Simulation summary

| formula | symmetry | case | method | work function Φ [eV] |
|---|---|---|---|---|
| ordered Ta0.4Nb0.6N | Amm2, #38 | (010) facet, film thickness 7.4 Å | GGA-PBE | 4.46 |
| Al3Co2 | C2/m, #12 | (100) facet, film thickness 3.7 Å | GGA-PBEsol | 3.99 |